Formula, Case, Functional, Remark, 0 K thermochemical limit for the reaction [eV]
gas-phase ion-pair formation e⁻ + BH2(tBu) → BH(tBu)⁺ (rearranged) + H⁻ + e⁻, -, CCSD(T)//ωB97X-D3(BJ), not checked against measurements, 9.72
gas-phase dissociative ionization e⁻ + Rh(CO)(PMe3) → Rh(CO) + PMe3⁺ + 2 e⁻, -, r2SCAN-D4//ωB97X-D3(BJ), not checked against measurements, 9.43
gas-phase dissociative electron attachment e⁻ + SiH2(NHtBu) → SiH2⁻ + NHtBu, -, r2SCAN-D4//ωB97X-D3(BJ), not checked against measurements, 2.00
the gas-phase dissociative ionization e⁻ + Si(CH2tBu)F3 → SiF3 + CH2tBu⁺ (rearranged) + 2 e⁻, -, r2SCAN-D4//ωB97X-D3(BJ), not checked against measurements, 10.37
the gas-phase dissociative ionization e⁻ + SiHClI → SiClI⁺ + H + 2 e⁻, -, r2SCAN-D4//ωB97X-D3(BJ), not checked against measurements, 11.09
the gas-phase dissociative electron attachment e⁻ + Co(CO)(NO)(PF3) → Co(CO)(NO)⁻ + PF3, -, ωB97M-V//ωB97X-D3(BJ), not checked against measurements; spin-contaminated, -0.37
the gas-phase dissociative electron attachment e⁻ + Cd(OH)2 → Cd(OH)⁻ + OH, -, r2SCAN-D4//ωB97X-D3(BJ), not checked against measurements, 1.72
gas-phase dissociative electron attachment e⁻ + Mo(cod)(CO)2 → Mo(cod)(CO)⁻ + CO, "cod: 1,5-cyclooctadiene", r2SCAN-D4//ωB97X-D3(BJ), not checked against measurements, 1.13